Computed values

[harmonic transition-state theory on rev-vdW-DF2] ALD surface step N2H4* + O* → NH2NH* + OH* on Ru(0001) with 5.9 nm⁻² of preadsorbed O, A = 1.02 nm² (remark: this method missed its lab check on clean surfaces' barriers): log10 of the forward rate constant in s⁻¹ (200 °C, per site at unit coverages) = 9.8, log10 of the forward rate constant in s⁻¹ (300 °C, per site at unit coverages) = 10.3
[PBEsol] a single Cu adatom on Al(111) with Mg in a quarter of its top layer (remark: not checked against measurements; the added element's arrangement is assumed): hopping diffusion barrier in the easiest direction = 0.634 eV, barrier for exchange with a surface atom = 0.328 eV
[r2SCAN+rVV10] amorphous Si3N4 with 4.3 NH2/nm² and 4.3 NH/nm², band of the Si-N stretch of NH2 bonded to Si (mixed with the motion of the slab's own bonds; the higher in wavenumber of 2 such; 2 modes per cell) at the reacting site after the step N-H* + SiMe3(NMe2) → N-SiMe3* + HNMe2, simulation cell of 1.2 nm² (remark: one small patch, and a learned potential made the glass; the product may have lower forms): mean length of the stretching bonds = 1.719 Å, Cartesian force constant between the bond's two atoms (along the bond) = 21.2 eV/Å², share of the named motion in the band = 63 %
[r2SCAN-D4//ωB97X-D3(BJ)] gas-phase dissociative ionization e⁻ + Co(CO)(NO)(NMe3) → Co(CO)(NO)⁺ + NMe3 + 2 e⁻ (remark: not checked against measurements): thermochemical threshold energy at 0 K = 9.28 eV
[r2SCAN+rVV10] α-cristobalite SiO2(101) surface with 4.9 single silanol groups/nm², reaction O-SiMe2Cl* + NH3 → O-SiMe2(NH2)* + HCl (co-reactant's ligand exchange; following O-H* + SiMe2Cl2 → O-SiMe2Cl* + HCl; the grafted Si is bonded to one O of the surface), simulation cell of area 1.63 nm²: length of the new Si-N bond in the product = 1.74 Å, length of the new H-O bond in the product = 0.99 Å
[PBEsol] Ta [Im-3m, No. 229], randomly placed Ge atoms on Ta sites, N_defects/N_sites = 3.0/100: root-mean-square displacement of the atoms from their lattice sites = 0.03 Å, largest principal strain against the perfect crystal at equal volume (in any cell, uncertain by up to 2 points) = 0.3 %
[r2SCAN+rVV10] bilayer of GaSe-type GaInS2 (S-In-Ga-S from the bottom) on SnSe2 in AbC BccB stacking, stacking listed bottom to top, anions in uppercase, layers strained to a common in-plane lattice constant (remark: not checked against measurements): valence band maximum relative to the vacuum above (at 0.24 of the way from Γ to M) = -5.868 eV, share of the valence band maximum on layer 1 from the bottom = 100 %, share of the valence band maximum on layer 2 from the bottom = 0.00 %, conduction band minimum relative to the vacuum above (at M) = -4.857 eV, share of the conduction band minimum on layer 1 from the bottom = 98 %, share of the conduction band minimum on layer 2 from the bottom = 2 %
[HSE06] MgO [Fm-3m, No. 225], defect pair of a N substitutional on O and an Al substitutional on Mg, most stable geometry for each charge state (remark: not checked against measurements): transition level above valence band (+1/0) = 1.76 eV, pressure coefficient of the transition level's height above the valence band (+1/0) = -2 meV/GPa, pressure coefficient of the transition level's depth below the conduction band (+1/0) = 67 meV/GPa
[rev-vdW-DF2] transition state for H diffusion into the ferromagnetic Co(0001) surface, 14.7 H nm⁻² adsorbed layer with 7 atoms per cell, most weakly bound atom, between its lowest-energy site at depth 0 to 2.15 Å and that at depth 2.15 to 4.3 Å, other atoms of the layer left on the surface: height of H above the clean surface's top atoms = -1.19 Å, distance from H to the nearest Co = 1.55 Å, distance from H to the nearest other H of the layer = 2.63 Å, Bader charge of H = -0.23 e, change in the slab's magnetic moment = -2.5 μB
[HSE06] Si vacancy near the interface between SiO2 and relaxed Si0.5Ge0.5(001), Si0.5Ge0.5 side of interface 2, d = 8.9 Å, NN = 2 Ge + 2 Si (remark: one site in one model; not converged with the cell's size; this method missed its lab check): vertical level above valence band of Si0.5Ge0.5 (charge 0 to -1) = 0.47 eV, relaxation energy after the vertical transition (charge 0 to -1) = 0.21 eV, vertical level above valence band of Si0.5Ge0.5 (charge -1 to 0) = 0.08 eV, relaxation energy after the vertical transition (charge -1 to 0) = 0.19 eV, mass-weighted displacement ΔQ between the charge states (0/-1) = 7.1 amu^½ Å
[PBE0-D3(BJ) on r2SCAN+rVV10 geometries] vitreous Na2Si2O5, reaction Na-O + NH3 → Na-NH2 + H-O of one molecule with one Na-O bond, at one typical 2.28 Å bond of the attacked NaO5 unit, leaving-group O attached to 1 Si and 3 Na, its other bonds at 86°, 99° and 134° to this one (remark: the same calculation in r2SCAN+rVV10 missed its lab check on reaction energies; a learned potential made the glass; other bonds change too; the search is unsure in glasses with a metal; includes a lasting rearrangement of the glass): reaction energy (from the free gas and the empty glass, negative if favourable) = 1.51 eV
[r2SCAN on HSE06 geometries] α-Al2O3 [R-3c, No. 167], Mo substitutional on Al, charge +1, spin 1, about C1 symmetry, nucleus: Al with 6 O at 1.85 to 1.97 Å, 3.29 Å from the atom with the most spin (remark: the isotropic part lacks core polarization): isotropic ²⁷Al hyperfine coupling a = 8.33 MHz, axial ²⁷Al hyperfine coupling b (A∥ = a + 2b) = 0.89 MHz
[PBEsol on HSE06 geometries] cubic O3Y2 [Ia-3, No. 206], Al substitutional on Y, charge +2, spin 1, on the Y site with 6 O at a mean 2.28 Å, about C2 symmetry, nucleus: Y with 6 O at 2.21 to 2.37 Å, 2.32 Å from the atom with the most spin, mean of 2 alike: net spin on the atom (in its Voronoi cell) = -0.006 electrons
[DD-PBE0 on HSE06 geometries] HfO2 [Pca21], Zr on Hf's site next to a vacancy of O, charge +1, spin 1/2, on the O site with 3 Hf at a mean 2.10 Å, about C1 symmetry, nucleus: Hf with 6 O at 2.03 to 2.18 Å, 3.88 Å from the atom with the most spin (remark: the electron may be partly the host's own): net spin on the atom (in its Voronoi cell) = 0.180 electrons
[HSE06 on r2SCAN geometries] amorphous gallium zinc oxide with an atomic Ga:Zn ratio of 1:5, O atom (bonded to 2 Ga and 2 Zn; to 2 Ga and 1 Zn without the defect; 2.35 Å from the defect) at an O vacancy (charge 0; the missing O was bonded to 1 Ga and 3 Zn; nearest metals Zn at 1.6 Å, Ga at 1.6 Å, Zn at 2.4 Å, Zn at 2.4 Å and Ga at 3.2 Å) (remark: such values missed their lab check; a learned potential made the glass): quadrupole coupling C_Q of ¹⁷O = -3.52 MHz
[RPBE + Boltzmann transport] B4Ta3 [Immm, No. 71] (remark: the same calculation in r2SCAN missed its lab check): phonon-limited resistivity at 673 K (along a) = 22.9 μΩ cm, phonon-limited resistivity at 673 K (along b) = 29.7 μΩ cm, phonon-limited resistivity at 673 K (along c) = 32.9 μΩ cm, phonon-limited resistivity at 673 K (averaged over directions) = 27.8 μΩ cm
[RPBE on rescaled PBEsol geometries] Mo [Im-3m, No. 229], step along [-111] on the (211) surface, not reconstructed, height of one monolayer (remark: not checked against measurements; not resolved from the numerical error): step-step repulsion coefficient A (in an energy per length of A/w² for terraces of width w) = -259 meV Å
[r²SCAN] wurtzite AlN, defect pair of a Sc substitutional on Al and a Ge substitutional on Al, q = -1 (remark: such values missed their lab check, which had only other elements): initial-state Al 2p binding-energy shift from the perfect crystal (mean over 2 atoms 2.7 Å from the defect's centre) = -0.40 eV, initial-state Al 2p binding-energy shift from the perfect crystal (mean over 2 atoms 2.9 Å from the defect's centre) = -0.82 eV, initial-state Al 2p binding-energy shift from the perfect crystal (mean over 2 atoms 3.4 Å from the defect's centre) = -0.20 eV, initial-state Al 2p binding-energy shift from the perfect crystal (one atom 3.7 Å from the defect's centre) = -0.68 eV
[HSE06 on r2SCAN geometries] amorphous indium zinc oxide with an atomic In:Zn ratio of 5:1, In atom (bonded to 5 O; 3.44 Å from the defect) at an O vacancy holding one H (charge -1; as H on metal; the missing O was bonded to 3 In; nearest metals In at 1.8 Å, In at 2.1 Å, In at 2.4 Å, In at 3.4 Å and In at 3.6 Å) (remark: such values missed their lab check, which had only other elements; a learned potential made the glass; it may ionize in a larger cell; metals trap two of the electrons, and in HSE06 such forms are almost never as stable as charge +1): quadrupole coupling C_Q of ¹¹⁵In = -414 MHz
[ωB97M-V//ωB97X-D3(BJ)] gas-phase protolysis Ti(CH3)2Cp2 + HI → Ti(CH3)Cp2I + CH4: Eckart tunneling factor at the highest transition state (100 °C) = 1.5, Eckart tunneling factor at the highest transition state (200 °C) = 1.3, Eckart tunneling factor at the highest transition state (300 °C) = 1.2, Eckart tunneling factor at the highest transition state (400 °C) = 1.1
[ωB97X-D3(BJ)] gas-phase formation of SiCl3SiF3 and HF from SiF4 and SiHCl3 by silylation: H-F distance (new bond in the second product) = 0.93 Å, H-F Mayer bond order (new bond in the second product) = 0.97
[r²SCAN] amorphous indium gallium oxide with an atomic In:Ga ratio of 1:5, Ga atom (bonded to 4 O; to 5 O without the defect; 2.36 Å from the defect) at an O vacancy holding two H (charge 0; as two H on metals; the missing O was bonded to 1 In and 2 Ga; nearest metals Ga at 2.0 Å, In at 2.0 Å, Ga at 2.4 Å, Ga at 3.0 Å and Ga at 3.2 Å) (remark: not checked against measurements; a learned potential made the glass; with the core hole its sign may differ): initial-state Ga 1s binding-energy shift (relative to its element's mean in the defect-free film) = 0.80 eV, initial-state Ga 1s binding-energy shift (relative to the same atom without the defect) = 0.69 eV
[r²SCAN] amorphous In-Ga-Zn oxide (In:Ga:Zn = 1:4:1), O atom (bonded to 1 In, 1 Ga and 1 Zn; 3.51 Å from the defect) at an O vacancy holding one H (charge -1; as H on metal; the missing O was bonded to 1 In and 2 Ga; nearest metals In at 1.8 Å, Ga at 1.8 Å, Ga at 2.4 Å, Ga at 3.2 Å and Ga at 3.3 Å) (remark: such values missed their lab check; a learned potential made the glass; metals trap two of the electrons, and in HSE06 such forms are almost never as stable as charge +1): quadrupole coupling C_Q of ¹⁷O = -3.85 MHz, field-gradient asymmetry η = 0.82
[r2SCAN on r2SCAN+rVV10 geometries] fluorine-doped 2H-MoS2 (P63/mmc) at a doping level of 7.7×10²⁰ atoms/cm³ (2.08% S-site substitution), bulk, supercell with neutral dopants, fixed undoped r2SCAN+rVV10 lattice, Wyckoff site symmetry m, spin-orbit coupling omitted (remark: not checked against measurements; another form is close in energy, and other methods may prefer it): shift of the valence band edge on doping (aligned at the host's cores) = -0.012 eV, spectral weight kept by the valence band edge = 97 %, share of the valence band edge on F = 0.3 %, spin splitting of the valence band edge (minority minus majority) = 0.016 eV, shift of the conduction band edge on doping (aligned at the host's cores) = -0.003 eV, spectral weight kept by the conduction band edge = 87 %